Calculated properties

Formula & Symmetry & Case & Theory & Remark & d(Ru–Al) of the most stretched bond at shear strain γ = 21% [Å] & d(Ru–Al) of the most stretched bond at shear strain γ = 24.5% [Å] & d(Ru–Al) of the most stretched bond at shear strain γ = 28% [Å] & d(Ru–Al) of the most stretched bond at shear strain γ = 31.5% [Å] \\
\hline
RuAl & Pm-3m, cubic & [001] shear on (110) at fixed hydrostatic p = 4 GPa, other σ$_{ij}$ relaxed, σ and ε taken with respect to the unsheared state at p & DFT (r2SCAN) & run without spin, though a magnetic state lies lower at the highest stress; past the first instability in r2SCAN & 2.912 & 2.980 & 3.048 & 3.115 \\